Simulation summary

N2H4(ad) → NH2NH(ad) + H(ad) on Cp/Rh(111) (Cp precoverage 1.3 × 10¹⁴ cm⁻²), 1.57 nm² cell; harmonic transition-state theory on r2SCAN+rVV10//rev-vdW-DF2 (remark: the same calculation in rev-vdW-DF2 missed its lab check on clean surfaces' barriers; the slab's lower magnetic state isn't used); log10 of the forward rate constant in s⁻¹ (200 °C) 6.6; log10 of the forward rate constant in s⁻¹ (300 °C) 7.7; log10 of the forward rate constant in s⁻¹ (400 °C) 8.5; log10 of the backward rate constant in s⁻¹ (300 °C, per site at unit coverages) 2.2
the reaction AlH3Br* + ZrBr3* → ZrHBr3* + AlH2Br* on Al-terminated D023-ZrAl3(110); harmonic transition-state theory on optB88-vdW//rev-vdW-DF2 (remark: the same calculation in rev-vdW-DF2 missed its lab check on barriers); log10 of the forward rate constant in s⁻¹ (200 °C, per site at unit coverages) 12.0; log10 of the forward rate constant in s⁻¹ (300 °C, per site at unit coverages) 12.2; log10 of the forward rate constant in s⁻¹ (400 °C, per site at unit coverages) 12.4; log10 of the backward rate constant in s⁻¹ (300 °C, per site at unit coverages) 5.6
surface reaction C2H4* → CH2CH* + H* over η2-CuAl(001) (Al/Cu termination, b < c < a setting); harmonic transition-state theory on r2SCAN+rVV10//rev-vdW-DF2 (remark: the same calculation in rev-vdW-DF2 missed its lab check on barriers); log10 of the forward rate constant in s⁻¹ (200 °C) -0.4; log10 of the forward rate constant in s⁻¹ (300 °C) 2.0; log10 of the forward rate constant in s⁻¹ (400 °C) 3.7; log10 of the backward rate constant in s⁻¹ (300 °C, per site at unit coverages) 9.8; log10 of the reaction probability per collision from the gas (300 °C) -3.0
reaction HfHCpCl2* → HfHCl2* + (Cp)* on Hf/N-terminated HfN(100); harmonic transition-state theory on r2SCAN+rVV10//rev-vdW-DF2 (remark: the same calculation in rev-vdW-DF2 missed its lab check on barriers; DFT didn't follow the whole path); log10 of the forward rate constant in s⁻¹ (200 °C) -1.7; log10 of the forward rate constant in s⁻¹ (300 °C) 0.9; log10 of the forward rate constant in s⁻¹ (400 °C) 2.8; log10 of the backward rate constant in s⁻¹ (300 °C, per site at unit coverages) 5.6
the reaction Ru(cymene)(chd)* + O* → Ru(chd)* + cyclo[C(CH(CH3)2)CHCHC(CH3)(O)CHCH]* on Ru(10-15), chd: 1,3-cyclohexadiene, cymene: p-cymene; harmonic transition-state theory on r2SCAN+rVV10//rev-vdW-DF2 (remark: the same calculation in rev-vdW-DF2 missed its lab check on barriers; an adsorbate's ring lies on the surface, and has nearly left its metal; the barrier may be far too high, as the path may not begin at the reactant's lowest pose); log10 of the forward rate constant in s⁻¹ (200 °C, per site at unit coverages) -19.7; log10 of the forward rate constant in s⁻¹ (300 °C, per site at unit coverages) -14.1; log10 of the forward rate constant in s⁻¹ (400 °C, per site at unit coverages) -10.1
CH3CH2I(ad) → CH2CH2I(ad) + H(ad) on EtCp/Mo(110) (EtCp precoverage 2.3 × 10¹⁴ cm⁻²), 1.75 nm² cell; harmonic transition-state theory on r2SCAN+rVV10//rev-vdW-DF2 (remark: the same calculation in rev-vdW-DF2 missed its lab check on clean surfaces' barriers; the path may rise further; only an estimate, as no saddle converged; may be too fast, as any rise to the separated fragments isn't counted; a reactant or product has no intact minimum; further bonds break past the saddle); log10 of the forward rate constant in s⁻¹ (200 °C) 8.9; log10 of the forward rate constant in s⁻¹ (300 °C) 9.4; log10 of the forward rate constant in s⁻¹ (400 °C) 9.8
Ni(CH3)Cl(a) → NiCl(a) + CH3(a) at the Al-terminated NiAl(100) surface; harmonic transition-state theory on optB88-vdW//rev-vdW-DF2 (remark: the same calculation in rev-vdW-DF2 missed its lab check on barriers; the saddle has no imaginary mode on a rigid slab); log10 of the forward rate constant in s⁻¹ (200 °C) 8.4; log10 of the forward rate constant in s⁻¹ (300 °C) 9.2; log10 of the forward rate constant in s⁻¹ (400 °C) 9.8; log10 of the backward rate constant in s⁻¹ (300 °C, per site at unit coverages) 6.4
the reaction Ir(C2H4)2(Cp)* → Ir(C2H4)2* + (Cp)* on Ir(211) precovered with 1.6 (Cp) per nm², 1.82 nm² cell; harmonic transition-state theory on RPBE//rev-vdW-DF2 (remark: an adsorbate's ring lies on the surface, and has nearly left its metal; the barrier may be too high, as the path starts above the reactants' lowest state; the saddle has no imaginary mode on a rigid slab; may be too fast, as any rise to the separated fragments isn't counted; the reactant is unbound in this method, so this means little); log10 of the forward rate constant in s⁻¹ (200 °C) 13.0; log10 of the forward rate constant in s⁻¹ (300 °C) 13.1; log10 of the forward rate constant in s⁻¹ (400 °C) 13.1